Simulation summary

compound & space group & functional & result \\
\hline
VSe2F5 & P-1 & r2SCAN+U+rVV10 & shear modulus 21.2 GPa; Young's modulus 53.1 GPa; Poisson ratio 0.25; density 4.00 g/cm³; hydrostatic bulk modulus 23.8 GPa; universal anisotropy index 7.9 \\
In5Mg2Zr & I4/mmm & DFT-r2SCAN & calculated band gap 0.00 eV \\